DD-RSH-CAM run on 2H-MoS₂ (P6₃/mmc, #194), Pdᵢ center (remark: this charge state isn't settled) finished: nearest-neighbor Pd-S distance (charge state +1) = 2.21 Å
r2SCAN+rVV10 run on 2H-WS2 (P63/mmc), Pd on W's site (remark: this charge state isn't settled) finished: nearest-neighbor Pd-S distance (charge state 0) = 2.32 Å, distance of the Pd atom from the lattice site, charge 0 = 0.53 Å